Computed values

Crystal; Symmetry; Functional; Result
NaSr2BiO; P4/mmm; r2SCAN+rVV10; "EFG V_zz (Na) -2.21 ×10²¹ V/m²; Na-site field-gradient asymmetry parameter 0.00; abs(C_Q) for Na 5.55 MHz; highest-frequency Na NQR line 2.78 MHz; EFG V_zz (Sr) -10.4 ×10²¹ V/m²; Sr-site field-gradient asymmetry parameter 0.14"
Ba₅P₂O₂; Fmmm; r2SCAN+rVV10; "EFG V_zz (P) -1.55 ×10²¹ V/m²; P-site field-gradient asymmetry parameter 0.15"
OsOCl₃; P4₂/mnm; r2SCAN+rVV10; "EFG V_zz (O) 4.60 ×10²¹ V/m²; O-site field-gradient asymmetry parameter 0.13; abs(C_Q) for O 2.85 MHz; highest-frequency O NQR line 0.851 MHz"
Mg2ScNbN4; P2/m; DFT (r2SCAN); "EFG V_zz (Sc) 0.76 ×10²¹ V/m²; Sc-site field-gradient asymmetry parameter 0.15; abs(C_Q) for Sc 4.04 MHz; highest-frequency Sc NQR line 0.864 MHz; EFG V_zz (Nb) -7.69 ×10²¹ V/m²; Nb-site field-gradient asymmetry parameter 0.03"
Cs4AmO5; I4; DFT (r2SCAN); "EFG V_zz (Cs) 12.6 ×10²¹ V/m²; Cs-site field-gradient asymmetry parameter 0.96; abs(C_Q) for Cs 1.04 MHz; highest-frequency Cs NQR line 0.201 MHz"
Rb₂SrSnO₄; I4̄; DFT (r2SCAN); "EFG V_zz (O) 8.25 ×10²¹ V/m²; O-site field-gradient asymmetry parameter 0.37; abs(C_Q) for O 5.11 MHz; highest-frequency O NQR line 1.49 MHz"
Cs₃Pb₄Cl₁₂; Im3̄; r2SCAN+rVV10; "EFG V_zz (Cl) 12.4 ×10²¹ V/m²; Cl-site field-gradient asymmetry parameter 0.08; abs(C_Q) for Cl 24.4 MHz; highest-frequency Cl NQR line 12.2 MHz"
La₂Rh₂Cu; C2/c; DFT (r2SCAN); "EFG V_zz (Cu) -4.47 ×10²¹ V/m²; Cu-site field-gradient asymmetry parameter 0.60; abs(C_Q) for Cu 23.8 MHz; highest-frequency Cu NQR line 12.6 MHz"
BaSr2BiN; P4/mmm; r2SCAN+rVV10; "EFG V_zz (Ba) -29.9 ×10²¹ V/m²; Ba-site field-gradient asymmetry parameter 0.00; abs(C_Q) for Ba 171 MHz; highest-frequency Ba NQR line 85.4 MHz; EFG V_zz (Sr) -20.1 ×10²¹ V/m²; Sr-site field-gradient asymmetry parameter 0.01"
HfPdAg; P4/nmm; DFT (r2SCAN); "EFG V_zz (Hf) 5.98 ×10²¹ V/m²; Hf-site field-gradient asymmetry parameter 0.00; abs(C_Q) for Hf 487 MHz; highest-frequency Hf NQR line 104 MHz; EFG V_zz (Pd) -6.97 ×10²¹ V/m²; Pd-site field-gradient asymmetry parameter 0.00"
NiAu; P4/nmm; DFT (r2SCAN); "EFG V_zz (Ni) -1.91 ×10²¹ V/m²; Ni-site field-gradient asymmetry parameter 0.00; abs(C_Q) for Ni 7.49 MHz; highest-frequency Ni NQR line 3.74 MHz"
CsRbGeTe₂Se; C2/m; r2SCAN+rVV10; "EFG V_zz (Se) -34.5 ×10²¹ V/m²; Se-site field-gradient asymmetry parameter 0.40"
Cs₂TlTaO₄; Imm2; DFT (r2SCAN); "EFG V_zz (Ta) -9.83 ×10²¹ V/m²; Ta-site field-gradient asymmetry parameter 0.10; abs(C_Q) for Ta 754 MHz; highest-frequency Ta NQR line 161 MHz"
MgNi5P3; Cmcm; DFT (r2SCAN); "EFG V_zz (Mg) -0.29 ×10²¹ V/m²; Mg-site field-gradient asymmetry parameter 0.67; abs(C_Q) for Mg 1.42 MHz; highest-frequency Mg NQR line 0.397 MHz"
NaLiSnAs2; C2/m; r2SCAN+rVV10; "EFG V_zz (Na) -1.45 ×10²¹ V/m²; Na-site field-gradient asymmetry parameter 0.55; abs(C_Q) for Na 3.63 MHz; highest-frequency Na NQR line 1.91 MHz; EFG V_zz (Li) 0.085 ×10²¹ V/m²; Li-site field-gradient asymmetry parameter 0.97"
AlWO₄; C2/m; r2SCAN+U; "EFG V_zz (Al) 0.53 ×10²¹ V/m²; Al-site field-gradient asymmetry parameter 0.12; abs(C_Q) for Al 1.86 MHz; highest-frequency Al NQR line 0.557 MHz; EFG V_zz (W) -2.66 ×10²¹ V/m²; W-site field-gradient asymmetry parameter 0.70"